Simulation summary

crystal, symmetry, method, net magnetic moment μ [μB/atom]
Ca2Ni4GaSi3, No. 99, r2SCAN meta-GGA, 0.0
NaCrCl3, No. 9, PBE+U, 0.8